{"formula": "rhombohedral In6Si5", "sg": "R-3c", "xc": "DFT-HSE06", "formation energy [eV per atom]": 0.3}
{"formula": "rhombohedral Mg2Pd3Sn2", "sg": "R3m", "xc": "PET-OMAD-S (machine-learned potential)", "formation energy [eV per atom]": -0.7}
{"formula": "rhombohedral CGeSi6", "sg": "R3m", "xc": "DFT-r2SCAN", "formation energy [eV per atom]": 0.2}
{"formula": "tetragonal CaAu3Si", "sg": "I4mm", "xc": "DFT-HSE06", "remark": "doubtful: it relaxed to a cell whose proportions differ from the given one's by over 8%", "formation energy [eV per atom]": -0.5}
{"formula": "tetragonal TiTa2Ir", "sg": "P42/mmc", "xc": "DFT-PBEsol", "formation energy [eV per atom]": -0.5}
{"formula": "tetragonal InGa2AsBi2", "sg": "I-4m2", "xc": "WC", "remark": "doubtful: it includes the strain energy of another functional's geometry", "formation energy [eV per atom]": 0.0}
{"formula": "orthorhombic Sb2GeO5", "sg": "Cmc21", "xc": "optB88-vdW", "remark": "doubtful: it includes the strain energy of another functional's geometry", "formation energy [eV per atom]": -1.6}
{"formula": "orthorhombic Ti2TaAl3", "sg": "Cmmm", "xc": "DFT-r2SCAN", "formation energy [eV per atom]": -0.4}
{"formula": "monoclinic Ca2HgO2Cl2", "sg": "C2/m", "xc": "MACE-MPA-0+D3(BJ) (machine-learned potential)", "formation energy [eV per atom]": -2.3}
{"formula": "triclinic Po3Se4S2", "sg": "P1", "xc": "SCAN", "remark": "doubtful: it includes the strain energy of another functional's geometry", "formation energy [eV per atom]": 0.0}
{"formula": "monoclinic AlLa2", "sg": "C2/c", "xc": "MS2", "remark": "doubtful: it includes the strain energy of another functional's geometry", "formation energy [eV per atom]": -0.2}
{"formula": "orthorhombic ZrTa3Si2", "sg": "Fmm2", "xc": "BEEF-vdW", "formation energy [eV per atom]": -0.6}
{"formula": "PdS6F2", "sg": "C2/m", "xc": "r2SCAN+rVV10", "formation energy [eV per atom]": -0.6}
{"formula": "Ga2AlPAs2", "sg": "I-4m2", "xc": "MS2", "remark": "doubtful: it includes the strain energy of another functional's geometry", "formation energy [eV per atom]": -0.4}
{"formula": "monoclinic Al3P2Sb", "sg": "Cm", "xc": "r2SCAN+SOC", "formation energy [eV per atom]": -0.5}
{"formula": "hexagonal BaIn2", "sg": "P63/mmc", "xc": "vdW-DF3-opt2", "remark": "doubtful: it includes the strain energy of another functional's geometry", "formation energy [eV per atom]": -0.5}
{"formula": "orthorhombic TiMoSi", "sg": "Ima2", "xc": "vdW-DF3-opt1", "formation energy [eV per atom]": -0.5}
{"formula": "hexagonal W2Ti3C5", "sg": "P-6m2", "xc": "WC", "remark": "doubtful: it includes the strain energy of another functional's geometry", "formation energy [eV per atom]": -0.3}
{"formula": "Zr3Pt3Ge2C", "sg": "I-4m2", "xc": "DFT-r2SCAN", "formation energy [eV per atom]": -0.6}
{"formula": "monoclinic Nb2HgCl6", "sg": "C2/m", "xc": "r2SCAN+D3(BJ)", "formation energy [eV per atom]": -1.3}
{"formula": "hexagonal CaPtAs", "sg": "P-6m2", "xc": "DFT-PBEsol", "formation energy [eV per atom]": -1.0}
{"formula": "tetragonal Sr2Cu", "sg": "I4/mcm", "xc": "SCAN", "formation energy [eV per atom]": 0.0}
{"formula": "orthorhombic LiHSe", "sg": "Amm2", "xc": "rev-vdW-DF2", "formation energy [eV per atom]": -0.6}
{"formula": "rhombohedral ordered Ga1.5In0.5S3", "sg": "R3", "xc": "WC", "formation energy [eV per atom]": -0.6}